DFT results

An O atom (in C2F3O2; bonded to C; accepting an H bond from O) of reacted CF3COOH (split into C2F3O2 (on Cu) and H (on O)) on clean (111) surface of Cu2O (surface concentration Γ = 0.81 nm⁻²) was studied in r²SCAN on r²SCAN+rVV10 geometries (remark: another termination may be more stable; the surface is metastable, as it has a lower form; includes a rearrangement of the slab; other products may be lower; less sure, as electrons probably drifted into a level that the hole pulls down), where its Bader charge of O (with the core hole, counting its charge) equals -0.69 e and its adsorbate's gain of Bader electrons with the core hole (which overstates the charge transfer) equals 0.26.

The vacancy-fluorine pair (VO–FO) in cubic Y2O3 (space group Ia-3) (charge 0, spin 1/2, about C1 symmetry, nucleus: Y with 5 O at 2.27 to 2.32 Å, 4.05 Å from the atom with the most spin) was studied in DD-PBE0 on HSE06 geometries (remark: hardly checked against measurements for such a metal; the orbital term is left out, and may be large; the isotropic part lacks core polarization), where its isotropic ⁸⁹Y hyperfine coupling a equals -42.4 MHz and its axial ⁸⁹Y hyperfine coupling b (A∥ = a + 2b) equals -2.44 MHz.

Within LAK on r²SCAN geometries, a Ga atom (bonded to 4 O; 3.99 Å from the defect) at an O vacancy holding one H (charge -1; as H on metal; the missing O was bonded to 2 Ga and 2 Zn; nearest metals Ga at 1.1 Å, Ga at 1.7 Å, Zn at 2.3 Å, Zn at 2.4 Å and Zn at 3.5 Å) in gallium zinc oxide (amorphous, 1 Ga per 1 Zn) (remark: such values missed their lab check; a learned potential made the glass; metals trap two of the electrons) is found to have a quadrupole coupling C_Q of ⁷¹Ga of 20.2 MHz.

Within optB88-vdW on rev-vdW-DF2 geometries, an ordered monolayer of the carboxylic acid C7H5F9O2 (R-COOH → RCOO* + ½ H2, R = 1H,1H,2H,2H-perfluorohexyl) on clean Ag(111) single-crystal surface (remark: not checked against measurements; a small difference, which magnifies errors) is found to have a reaction energy per added molecule (on going from 2.32 to 2.78 per nm², negative if favourable) of -0.7 eV and a reaction energy per added molecule (on going from 2.78 to 3.47 per nm², negative if favourable) of -1.4 eV.

Within DFT-PBEsol, osmium solute on a ruthenium site at an edge ⟨a⟩ dislocation on the basal plane of hexagonal Ru (space group P6_3/mmc) (Burgers vector b = 1/3⟨11-20⟩, dislocation line ∥ ⟨1-100⟩, glide plane (0001), defect spacing along the line 9.3 Å) (remark: the same calculation in r2SCAN missed its lab check in other metals) is found to have a binding energy to the dislocation (positive if they attract) of 0.04 eV.

The reaction Al* + 3 F* + H2O(g) → Al vacancy + AlF2(OH)(g) + HF(g) at a top Al atom (originally bonded to 3 F and 3 O) on fluorinated α-Al2O3(0001), θ(F) = 10.2 nm⁻² (with surface reconstruction, 1.37 nm² surface cell) was studied in r²SCAN+rVV10 (remark: this method missed its lab check on which materials etch; the surface has many rebuilt forms, and lower ones may exist), where its overall reaction energy per atom removed equals 5.25 eV.

An O atom (bonded to 1 Ga and 3 Zn; 2.71 Å from the defect) at an O vacancy holding one H (charge -1; as H on metal; the missing O was bonded to 1 Ga and 3 Zn; nearest metals Ga at 1.8 Å, Zn at 2.0 Å, Zn at 2.0 Å, Zn at 2.6 Å and In at 3.3 Å) in amorphous In-Ga-Zn-O (In:Ga:Zn = 1:3:6) was studied in DFT (r2SCAN) (remark: not checked against measurements; a learned potential made the glass; it may ionize in a larger cell; metals trap two of the electrons, and in HSE06 such forms are almost never as stable as charge +1; without the cell's charged background, about 0.2 eV higher per unit of positive charge; with the core hole its sign may differ), where its initial-state O 1s binding-energy shift (relative to its element's mean in the defect-free film) equals 0.63 eV and its initial-state O 1s binding-energy shift (relative to the same atom without the defect) equals 0.33 eV.

the surface step Rh(PF3)* → Rh* + PF3* on the Al/Rh-terminated (110) facet of RhAl at 4.0 Al(CH3)/nm² precoverage (slab cell with a surface area of 1.01 nm²) was studied in optB88-vdW//rev-vdW-DF2 (remark: the same calculation in rev-vdW-DF2 missed its lab check on clean surfaces' barriers), where its activation barrier from the adsorbed reactant equals 0.96 eV, its reverse activation barrier from the separately adsorbed products equals 1.19 eV and its energy of the transition state less that on the clean surface, both relative to the gas equals -1.35 eV.

Within rev-vdW-DF2 on r²SCAN+rVV10 geometries, an isolated Li adatom on free-standing 1H-phase monolayer MoS2 with one S vacancy in the top surface, strained biaxially by +6% (tensile) (remark: the same calculation in r2SCAN+rVV10 missed its lab check) is found to have a binding energy (at its deepest site, against the free atom, positive if bound) of 3.08 eV, an energy relative to the free atom (at the transition state for passing through) of -0.77 eV, an energy relative to an adatom on the pristine sheet (at its deepest site) of -0.53 eV and an energy relative to an adatom on the pristine sheet (at the transition state for passing through) of 1.78 eV.

a shorted capacitor of polar (Pca21) Hf0.5Zr0.5O2 (001) between Si-ended CoSi2(001) electrodes (8 cation planes thick, ordered alloy, fluorite-type CoSi2 strained to fit the film, abrupt single-domain model, polarization counted from cubic fluorite, with 1/2 O removed and 1/2 N added for each outermost cation at its top interface) was studied in RPBE on r²SCAN+rVV10 geometries (remark: not checked against measurements; the electrode is strained by up to 5.1%), where its difference between the polarities in the two interfaces' mean electron barrier (polarized up minus down) equals 0.28 eV and its energy difference between the polarities (polarized up minus down) equals 0.07 J/m².

Within r²SCAN+rVV10, the ligand transfer O* + WOF4 → O-WOF3* + F*, which hands F to a top Mo atom (originally bonded to 6 O) on bare (010) surface of α-MoO3 (1.29 nm² slab cell) (remark: the slab may be too thin) is found to have a length of the new F-Mo bond in the product of 1.90 Å and a length of the new W-O bond in the product of 1.95 Å.

A sodium-on-silicon substitution (NaSi) in cubic Ni3Si (space group Pm-3m) (Δμi ≤ 0 and vacancy E_f ≥ 0 as the only bounds on the rich limits, no limits from other compounds) was studied in DFT (r2SCAN) (remark: not checked against measurements), where its solution energy (Ni-rich, Na from bulk Na) equals 2.28 eV and its solution energy (Si-rich, Na from bulk Na) equals 4.02 eV.

The recoil ejection of HF from the surface of β-Si3N4 (0001) face with 6.0 NH2 and 6.0 NH per nm², with HF then added at 1.3 per nm² (single trajectory, 1.511 eV kick to the whole HF along the outward normal, not covalently bound, F 0.94 Å below the topmost atom, 1.50 nm² surface cell at 0 K) was studied in r²SCAN molecular dynamics (remark: may be off, as the trajectory didn't conserve energy well), where its kinetic energy of the HF along the normal (at 139.16 fs) equals 0.36 eV and its kinetic energy of the HF along the normal (at 165.68 fs) equals 0.33 eV.

Within rev-vdW-DF2, atomic F on Si-terminated tetragonal WSi2(112) with 12.1 F per nm² preadsorbed (slab cell with a surface area of 1.24 nm²) (remark: the surface itself rearranges; the layer has a lower arrangement that the search missed; the search may have missed a lower arrangement of the layer; may include a further rebuilding of the surface) is found to have a net Bader charge on the adsorbate of -0.83 e, a work function change on adsorption of 0.16 eV and a highest harmonic wavenumber of the adsorbate of 654 cm-1.

substitutional Ga on the Si site near the interface of SiO2 on the polar faces of Al0.25Ga0.75N (a-SiO2/Al0.25Ga0.75N(000-1) N-face, interface 2, 5.8 Å into the a-SiO2, site bonded to 4 O) was studied in hybrid DFT (HSE06) (remark: one site in one model), where its net spin moment (charge state +1) equals 0.00 μB, its length of the Ga atom's shortest bond, to O (charge state +1) equals 1.741 Å and its intrinsic atomic orbital (IAO) charge of the Ga atom (charge state +1) equals 1.32 e.

Helium in an interstitial position (He_i) in orthorhombic TiSi2 (space group Cmcm) (most favorable site, He coordination: 5 Si, reference state: He(g)) was studied in r²SCAN+rVV10 on rescaled r²SCAN geometries (remark: not checked against measurements), where its solution energy (without zero-point energy) equals 4.09 eV and its solution energy (with zero-point energy from r2SCAN) equals 4.23 eV.

A platinum-on-titanium substitution (PtTi) in rhombohedral Pb2ZrTiO6 (space group R3m) was studied in r²SCAN with HSE06 band edges + a polaron self-interaction correction (remark: spin-orbit coupling matters here, and is left out; less sure for a partly filled d or f shell; may be too deep; the host's gap is unsure), where its transition level above valence band (+1/0) equals 0.68 eV and its transition level below conduction band (+1/0) equals 3.20 eV.

Within r²SCAN on HSE06 geometries, the oxygen-hafnium pair (O_i–Hf_Si) in α-quartz SiO2 (space group P3_221) (charge +2, spin 1, about C1 symmetry, nucleus: Si with 4 O at 1.56 to 1.90 Å, 2.73 Å from the atom with the most spin) (remark: the isotropic part lacks core polarization) is found to have an isotropic ²⁹Si hyperfine coupling a of -14.0 MHz and an axial ²⁹Si hyperfine coupling b (A∥ = a + 2b) of -2.78 MHz.

Within RPBE, an ordered alloy formed by replacing 1 out of every 8 In atoms with Mg in InP (space group F-43m) (charge-neutral In7MgP8 cell with F-43m symmetry, sheared on the (111) plane in the [11-2] direction, remaining stresses relaxed to zero) is found to have a true shear stress (at 1.4% shear strain) of 0.24 GPa, a true shear stress (at 3.5% shear strain) of 0.60 GPa, a true shear stress (at 7% shear strain) of 1.17 GPa, a true shear stress (at 10.5% shear strain) of 1.70 GPa, a true shear stress (at 14% shear strain) of 2.17 GPa and a true shear stress (at 17.5% shear strain) of 2.58 GPa.

Within DFT (r2SCAN), Ru on a Si site at the Σ5 (310)[001] symmetric tilt grain boundary of CaF2-type CoSi2 (A = 0.89 nm² per solute) (remark: not checked against measurements; the host has moments that may be an artifact; the fracture surfaces are metastable) is found to have a Rice-Wang change in the work of separation per solute atom (negative if embrittling) (solute at its most stable site on either fracture surface) of -1.02 eV, a change in the work of separation per area (solute at its most stable site on either fracture surface) of -0.18 J/m² and a free-surface segregation energy from a substitutional site in bulk CoSi2 (negative if bound) (solute at its most stable site on either fracture surface) of -2.31 eV.

the monoclinic β polymorph of Ga2O3 (C2/m) with Ga-site Pb doping (site fraction 8.33%, dopant density 3.2×10²¹/cm³) (uncharged dopants in a regular array, each next to 6 oxygen atoms, r2SCAN lattice as before doping, mirror-only site symmetry, SOC ignored) was studied in HSE06 on r²SCAN geometries (remark: not checked against measurements), where its theoretical mean energy of the minority-spin impurity band in the gap (above the valence band edge) equals 4.05 eV, its theoretical bottom of the minority-spin impurity band in the gap (above the valence band edge) equals 3.19 eV, its theoretical top of the minority-spin impurity band in the gap (above the valence band edge) equals 4.32 eV, its filling of the minority-spin impurity band in the gap equals 0.0 %, its share on Pb of the minority-spin impurity band in the gap equals 40 % and its share on Pb's neighbors of the minority-spin impurity band in the gap equals 47 %.

A Zn atom (bonded to 4 O at 1.94 to 2.11 Å) in amorphous In-Ga-Zn-O (In:Ga:Zn = 2:1:1) (quenched sample no. 8, free of defects) was studied in LAK on r²SCAN geometries (remark: such values missed their lab check; a learned potential made the glass), where its quadrupole coupling C_Q of ⁶⁷Zn equals 21.8 MHz.

Within BEEF-vdW on rescaled rev-vdW-DF2 geometries, S diffusion toward the bulk at the Si-terminated NiSi2(111) surface (sulfur at 2.0 atoms per nm², moving from its lowest energy minimum at depths up to 2.58 Å to its lowest at depths of 2.58 to 5.16 Å) (remark: not checked against measurements; a host atom moved far off its site; metastable, as a structure with a displaced host atom lies lower; a whole plane shifted sideways, so it may depend on the slab's size; not the effective barrier, as the route passes a lower minimum that would trap the atom) is found to have an energy of the saddle point relative to the starting site (without zero-point energy) of 0.89 eV.

Within RPBE on r²SCAN+rVV10 geometries, (001)-oriented polar orthorhombic Hf0.5Zr0.5O2 (space group Pca2_1) between short-circuited tantalum-terminated TaN(111) electrodes (8 cation planes thick, ordered alloy, rock-salt TaN strained to fit the film, abrupt single-domain model, polarization counted from cubic fluorite, with 1 O added for each outermost cation at its top interface, polarized away from the top interface) (remark: not checked against measurements) is found to have an out-of-plane electric field in the film (negative if it opposes the polarization) of 5.0 MV/cm.